First-principles data

| Crystal | Functional | Remark | log10 of the forward reaction rate per site in s⁻¹ at unit coverages and 200 °C | log10 of the forward reaction rate per site in s⁻¹ at unit coverages and 300 °C | log10 of the forward reaction rate per site in s⁻¹ at unit coverages and 400 °C | log10 of the reverse rate constant in s⁻¹ at 300 °C, per site at unit coverages |
|---|---|---|---|---|---|---|
| conversion of adsorbed CHCHCCHCHCHCCH and adsorbed oxygen into adsorbed CHCHCCHCHCHCC and adsorbed OH on Rh(100) | harmonic transition-state theory on r2SCAN+rVV10//rev-vdW-DF2 | the same calculation in rev-vdW-DF2 missed its lab check on barriers | -0.4 | 1.9 | 3.6 | 3.3 |